InGa3P2As2 in Pmm2, no. 25 | PBE0@PBE | theoretical smallest direct gap 2.106 eV
CSn3O8 in R3m, no. 160 | r2SCAN | theoretical smallest direct gap 0.946 eV
Mg6S4TeSe in P3, no. 143 | revPBE | theoretical smallest direct gap 2.900 eV
AlNbO4 in P-4m2, no. 115, external pressure of 5 GPa | MS2 | theoretical smallest direct gap 2.476 eV